{"compound": "CdCaLi", "space_group": "Cmcm, orthorhombic", "method": "r2SCAN", "E_form [eV per atom]": -0.25}
{"compound": "SnPb5Y2", "space_group": "Pmmm, orthorhombic", "method": "r2SCAN", "E_form [eV per atom]": -0.37}
{"compound": "WNbRbO6", "space_group": "P2_12_12_1, orthorhombic", "method": "r2SCAN", "E_form [eV per atom]": -2.46}
{"compound": "Be2PtSe3", "space_group": "P-4m2", "method": "r2SCAN", "E_form [eV per atom]": -0.74}
{"compound": "CsCl-type ruthenium monosilicide", "space_group": "Pm-3m, cubic", "method": "PBE", "E_form [eV per atom]": -0.63, "measured": "RuSi (phase not stated): formation enthalpy -67 kJ/mol (298 K)"}
{"compound": "TaP", "space_group": "Fm-3m", "system": "no spin", "method": "r2SCAN", "E_form [eV per atom]": -0.48}
{"compound": "Li2CuNbS4", "space_group": "P31", "method": "r2SCAN", "E_form [eV per atom]": -1.10}
{"compound": "AgNbMoO6", "space_group": "Ima2", "method": "r2SCAN", "E_form [eV per atom]": -2.04}
{"compound": "La3CaH8", "space_group": "Pm-3m, cubic", "method": "r2SCAN", "E_form [eV per atom]": -0.70}
{"compound": "Ac4BiSb3O4", "space_group": "Pmm2", "method": "r2SCAN+rVV10", "E_form [eV per atom]": -2.44}
{"compound": "Bi2HgNa4", "space_group": "R-3m, rhombohedral", "method": "optB88-vdW", "E_form [eV per atom]": -0.33}
{"compound": "TiCu2Tl2S4", "space_group": "P4_2/mcm, tetragonal", "method": "r2SCAN", "E_form [eV per atom]": -0.83}
{"compound": "BaThTe4", "space_group": "Cmcm", "method": "r2SCAN+rVV10", "E_form [eV per atom]": -1.43}
{"compound": "Rb2SiF6", "space_group": "Fm-3m", "method": "r2SCAN", "E_form [eV per atom]": -3.42, "measured": "formation enthalpy -678.4 kcal/mol (298 K)"}
{"compound": "Al2AgSbTe2", "space_group": "I-4m2, tetragonal", "method": "r2SCAN+rVV10", "E_form [eV per atom]": -0.32}
{"compound": "Hf3Zr3CoIn2", "space_group": "P-62m", "method": "r2SCAN", "E_form [eV per atom]": -0.29}
{"compound": "TaAg2RbS4", "space_group": "I-42m, tetragonal", "method": "r2SCAN+rVV10", "E_form [eV per atom]": -0.84}
{"compound": "Ru4YCaSi4", "space_group": "P4/mmm, tetragonal", "method": "r2SCAN", "E_form [eV per atom]": -0.87}
{"compound": "AlCuLi4Si2", "space_group": "P-4m2, tetragonal", "method": "r2SCAN+rVV10", "E_form [eV per atom]": -0.27}
{"compound": "YKO2", "space_group": "P6_3/mmc, hexagonal", "method": "HSE06", "E_form [eV per atom]": -2.84}
{"compound": "Ni2ZrSi2", "space_group": "I4/mmm, tetragonal", "method": "PBEsol", "E_form [eV per atom]": -0.90}
{"compound": "Rb2Se3", "space_group": "Cmc2_1, orthorhombic", "method": "r2SCAN+rVV10", "E_form [eV per atom]": -0.97}
{"compound": "Tl2Na2SiTe4", "space_group": "C2/c, monoclinic", "method": "r2SCAN+rVV10", "E_form [eV per atom]": -0.55}
{"compound": "Zn2AuIr3Sc2", "space_group": "P4/mmm, tetragonal", "system": "non-spin-polarized", "method": "r2SCAN", "E_form [eV per atom]": -0.70}